Simulation summary

Within PET-OMAD-S (machine-learned potential), Ca2Al4SnGe in Cmmm is found to have a K0 of 55 GPa.
Within LAK, TiVB2 in Pmc21 (1 + 1 superlattice) is found to have an electronic density of states near the Fermi level (within about 0.4 eV) of 0.390 states/eV per atom.
Within N12, cubic MgY3C in Pm-3m, cubic is found to have a calculated band-gap energy of 0.00 eV.
Sr4RhAu in P4/mmm (1 + 1 superlattice) was studied in PET-OMat-S (machine-learned potential), where its ΔEf equals -0.35 eV per atom.
Within GGA-PBEsol, tetragonal RhAuCd2In2 in P4/mmm, tetragonal (SL with (m, n) = (2, 2)) is found to have a mean atomic volume of 21.7 A^3/atom.
Within r²SCAN, RbK2Cu3P2 in R-3m is found to have a mean atomic volume of 23.7 A^3/atom.
rhombohedral AgInS2 in R-3m, rhombohedral was studied in GGA-PBEsol (remark: doubtful: the average over energy may be far from the value at the Fermi level itself, and can even change the other way), where its electronic density of states near the Fermi level (within about 0.4 eV) equals 0.243 states/eV per atom.
orthorhombic Mo2RhNi in Pmmn, orthorhombic was studied in SevenNet-0 (machine-learned potential), where its mean atomic volume equals 14.0 A^3/atom.
KAgBr2 in P4/mmm (1 + 1 superlattice) was studied in GGA-PBEsol, where its electron band mass equals 0.23 m0.
Within r²SCAN, MoSi2-type Au2Al is found to have a C33 of 211.1 GPa, a C44 of 45.98 GPa, a ν_VRH of 0.406, a polycrystalline longitudinal sound velocity of 3.639 km s⁻¹, a speed of sound (shear waves, polycrystal) of 1.450 km s⁻¹ and a ΘD (elastic) of 192.6 K.
Within MS0, tetragonal Cr6CoRh in P-4m2, tetragonal (SL with (m, n) = (2, 2)) (remark: doubtful: the cell isn't fully relaxed) is found to have a mean atomic volume of 11.9 A^3/atom.
orthorhombic CdTiAlGa in Pmm2, orthorhombic (SL with (m, n) = (2, 2)) was studied in MACE-MPA-0 (machine-learned potential), where its K0 equals 98 GPa.
Within HSE06, tetragonal PbTiO3 in P4mm, tetragonal is found to have a unit-cell parameter a of 3.810 Å, a lattice parameter c of 4.647 Å, a theoretical density of 7.459 g/cc, an average nearest-neighbor distance of 1.970 Å and an average distance from Pb to its 8 nearest neighbors of 2.644 Å. In the lab, it shows a = 3.902, c = 4.143 Å (tetragonal perovskite) and a density of 7.82 g/cm³ (macedonite, tetragonal perovskite).
Within mBEEF, orthorhombic Hf2Zr2C3S in Cmm2, orthorhombic (SL with (m, n) = (2, 2)) (remark: doubtful: it includes the strain energy of another functional's geometry) is found to have a ΔEf of -1.11 eV per atom.
Within GGA-PBEsol, HfNbSi2C4 in Pm (2 + 2 superlattice) is found to have a mean atomic volume of 12.1 A^3/atom.
cubic Sr2Rh in Fm-3m, cubic was studied in rSCAN (remark: doubtful: it includes the strain energy of another functional's geometry), where its ΔEf equals -0.10 eV per atom.